When NH* + * → H* + N* on Rh(100), with * a surface site is calculated with RPBE//rev-vdW-DF2 (remark: not checked against measurements), the reaction energy relative to isolated adsorbed species, without coadsorbate interactions is 0.20 eV.